Compound	System	Functional	¹⁴N isotropic hyperfine coupling constant [MHz]	Dipolar hyperfine coupling T of ¹⁴N (A∥ = A_iso + 2T) [MHz]	CQ(¹⁴N) [MHz]	Local spin population from Voronoi analysis [electrons]
beta-silicon nitride	hafnium dopant on a silicon site, charge -1, spin 1/2, about Cs symmetry, nucleus: N with 3 Si at 1.72 to 1.76 Å, 3.19 Å from the atom with the most spin	PBEsol on HSE06 geometries	32.2	1.72	-1.91	0.061